First-principles data

TaHfCN in R3m; PET-OMAD-S (machine-learned potential); E_form: -1.3 eV per atom
tetragonal BaTe3 in #113; r²SCAN; E_form: -1.1 eV per atom